First-principles data

| crystal | space group | system | method | remark | result |
|---|---|---|---|---|---|
| amorphous SiO2 with 4.1 OH groups per square nanometer | - | reaction O-H* + Si(nPr)Cl3 → O-Si(nPr)Cl2* + HCl (first ligand exchange), lateral cell area of 1.45 nm² | transition-state theory on rev-vdW-DF2//r²SCAN+rVV10 | r2SCAN+rVV10 missed its lab check on barriers; a higher saddle may lie on the way; one patch of a glass that a learned potential made | log10 of the rate of crossing the barrier in s⁻¹ (from the gas at 1 Torr, per free site, 100 °C) -9.0; log10 of the rate of crossing the barrier in s⁻¹ (from the gas at 1 Torr, per free site, 200 °C) -7.4; log10 of the rate of crossing the barrier in s⁻¹ (from the gas at 1 Torr, per free site, 300 °C) -6.3; log10 of the rate of crossing the barrier in s⁻¹ (from the gas at 1 Torr, per free site, 400 °C) -5.6; log10 of the rate constant of crossing the barrier in s⁻¹ (from the adsorbed state, 100 °C) -5.2; log10 of the rate constant of crossing the barrier in s⁻¹ (from the adsorbed state, 200 °C) -1.7 |
| reactant complex of the gas-phase reaction Al(CH3CH(CH3)O)(CH3)2 + Si(OH)(OSiH3)3 → Al(CH3CH(CH3)O)(CH3)(OH) + Si(CH3)(OSiH3)3 | - | singlet; second reactant: a molecular model of a lone silanol; surface modeled: silica | ωB97X-D3(BJ) | - | Si-C distance (bond that the reaction forms) 4.27 Å; Si-C Mayer bond order (bond that the reaction forms) 0.00 |
| the aqueous cleavage of the Si-N bond of Si(OH)3-NHSi(OH)3 (a cluster model of silicon nitride) by HF with H3O⁺ | - | 3 further explicit waters, etchant at 1 mol/L, its parts already together, associative path | r²SCAN-D4/SMD//B3LYP-D4 | this method missed its lab check; in ωB97M-V/SMD it lies below a neighboring minimum, so is no barrier from that side | Gibbs energy of the first transition state relative to the separated reactants (Si-F forms and 2 H transfers, 25 °C) 15.4 kJ/mol |
| isolated neutral Be–Cl atom pair | - | lowest electronic state found, classical scattering, repulsive part of the potential, Be projectile on a stationary Cl target, lab-frame energy | scalar-relativistic r²SCAN | not checked against measurements | nuclear stopping cross section (at 125 eV) 73.4 eV Å²; nuclear stopping cross section (at 376 eV) 102 eV Å²; nuclear stopping cross section (at 1254 eV) 132 eV Å²; nuclear stopping cross section (at 3763 eV) 134 eV Å² |
| gas-phase ligand exchange Co(acac)2 + BH3 → CoH(acac) + BH2OC(CH3)(CHC(CH3)(O)) | - | acac: acetylacetonate | ωB97X-D3(BJ) | - | Co-O distance (reacting bond in the first reactant) 1.95 Å; Co-O Mayer bond order (reacting bond in the first reactant) 0.97; Hirshfeld charge on the Co in the first reactant 0.43 e; B-H distance (reacting bond in the second reactant) 1.20 Å; B-H Mayer bond order (reacting bond in the second reactant) 0.98; Hirshfeld charge on the B in the second reactant 0.18 e |
| Ga-doped 3C-SiC (F-43m) with 3.7% of the C sites substituted (1.8×10²¹ cm⁻³) | - | without spin-orbit coupling, periodic arrangement of neutral dopant atoms, undoped bulk r2SCAN cell dimensions | HSE06 on r²SCAN geometries | not checked against measurements; the valence band edge is ill-defined | calculated mean energy of the second-lowest majority-spin impurity band in the gap (above the valence band edge) 1.17 eV; calculated bottom of the second-lowest majority-spin impurity band in the gap (above the valence band edge) 0.71 eV; calculated top of the second-lowest majority-spin impurity band in the gap (above the valence band edge) 1.46 eV; filling of the second-lowest majority-spin impurity band in the gap 100 %; share on Ga of the second-lowest majority-spin impurity band in the gap 30 %; share on Ga's neighbors of the second-lowest majority-spin impurity band in the gap 25 % |
| hydroxylated (-111) surface of monoclinic HfO2 (2.3 μ1-OH and 2.3 bridging OH per nm²) with 6.1 HCl per nm² adsorbed | - | A = 1.31 nm² per surface cell | r²SCAN+rVV10 | - | shift of the vacuum level from the unmodified surface (against the potential deep in the slab) 1.29 eV |
| γ-InSe | R3m, #160 | Mo interstitial (Mo_i) | HSE06 | a lower state may be missing; less sure for a partly filled d or f shell; this method missed its lab check | transition level above valence band (+2/+1) 0.75 eV; transition level below conduction band (+2/+1) 0.40 eV |
| diamond cubic Si | - | substitutional W impurity (WSi), ground-state structure at each charge state q | r2SCAN | one charge would lose its carrier to a band | transition level above valence band (0/-1) 0.79 eV; pressure coefficient of the transition level's height above the valence band (0/-1) -12 meV/GPa; pressure coefficient of the transition level's depth below the conduction band (0/-1) -6 meV/GPa |
| Ru | P63/mmc, #194 | random distribution of interstitial boron, concentration of 6.2 per 100 host sites, no thermal vibrations, isotropic average | PBEsol + Kubo-Greenwood | not checked against measurements | residual resistivity 17.9 μΩ cm; residual resistivity per defect concentration 2.9 μΩ cm per % of sites |
| one Bi atom on free-standing single-layer 1H-MoS2 with a lone substitutional Re on one Mo position | - | - | RPBE on r²SCAN+rVV10 geometries | the same calculation in r2SCAN+rVV10 missed its lab check | binding energy (at its deepest site, against the free atom, positive if bound) -0.03 eV; energy relative to the free atom (at the transition state for passing through) 6.92 eV; energy relative to an adatom on the pristine sheet (at its deepest site) -0.02 eV; energy relative to an adatom on the pristine sheet (at the transition state for passing through) 6.87 eV |
| clean W(110) | - | reaction Ru(EtCp)2 → Ru(EtCp)* + EtCp* (Ru(EtCp)2 = bis(ethylcyclopentadienyl)ruthenium) at a full inhibitor layer of acetic acid (bound by AcOH → C2H3O2* + ½ H2; 7.4 per nm²), 1.48 nm² slab cell, gas phase at 10 Pa | transition-state theory on r²SCAN+rVV10 | not checked against measurements; a surface atom is drawn up, over an unknown barrier; from a constrained structure, not a true saddle; its electronic state is in doubt; the final products' energy is unknown; the inhibitors move aside, over an unknown barrier; with estimated vibrations | log10 of the net rate per site in s⁻¹, ignoring competing reactions (150 °C) -118.8; log10 of the net rate per site in s⁻¹, ignoring competing reactions (250 °C) -96.4; log10 of the net rate per site in s⁻¹, ignoring competing reactions (350 °C) -81.2 |
| 4H-SiC | - | B-B pair (BSi–BSi), 4H, q = 0, Si site (4 × C at 1.89–1.90 Å) | r2SCAN | - | Bader charge of C (one atom 1.5 Å from the defect's centre) -1.91 e; Bader charge of C (mean over 2 atoms 2.1 Å from the defect's centre) -2.60 e; Bader charge of C (mean over 2 atoms 2.4 Å from the defect's centre) -2.58 e; Bader charge of Si (one atom 2.4 Å from the defect's centre) 2.69 e; Bader charge of Si (one atom 2.5 Å from the defect's centre) 2.69 e; Bader charge of C (one atom 3.0 Å from the defect's centre) -2.59 e |
| step in which adsorbed CCHCHCHCO and adsorbed O react to give adsorbed CCHCCHCO and adsorbed OH on Co(0001) | - | - | rev-vdW-DF2 | - | C-H distance in the transition state (breaking bond) 1.45 Å; H-O distance in the transition state (forming bond) 1.28 Å; magnitude of the transition state's imaginary frequency (rigid slab) 1521 cm-1; net Bader charge on the adsorbate in the transition state -2.09 e; zero-point correction to the forward barrier -0.19 eV |
| wurtzite-phase ZnO(0001) layer between two platinum (111) contacts held at the same potential | - | idealized single-domain stack with sharp interfaces, film of 8 cation planes, its in-plane lattice imposed on cubic close-packed Pt | r²SCAN+rVV10 | not checked against measurements; carriers spilled into the film in r2SCAN+rVV10, so barriers and fields reflect a pinned band edge, not the interface | out-of-plane polarization in the film's middle as a share of the bulk's 102 % |
| gaseous W(NO)⁻ | - | triplet, anion of: nitrosyltungsten | ωB97X-D3(BJ) | a ground state's spin is unsure | Hirshfeld charge on the W atom -0.41 e; Hirshfeld charge on the nitrosyl ligand -0.59 e; Hirshfeld spin population on the W atom 2.43; Hirshfeld spin population on the nitrosyl ligand -0.43 |